1. Sr5Si2P6 [No. 55]: r²SCAN+rVV10 shifted to the HSE06 gap n (E ∥ a, λ = 589 nm) 3.17, refractive index along the b axis at 589 nm 3.18, refractive index at 589 nm for light polarized along c 3.22